{"formula": "Ca-Ag compound CaAg₂", "sg": "#74", "case": "neutral silver vacancy, 24-atom cell, Ag-rich", "xc": "DFT-HSE06", "remark": "doubtful: it includes the strain energy of another functional's geometry", "formation energy [eV]": 0.45}
{"formula": "V₄AgS₈ (vanadium silver sulfide)", "sg": "#119", "case": "(001) surface, 14.4 Å film", "xc": "DFT-r2SCAN", "mean distance to the nearest neighbour [Å]": 2.328, "distance between the film's outermost nuclei [Å]": 13.25, "shortest distance between two atoms [Å]": 2.182}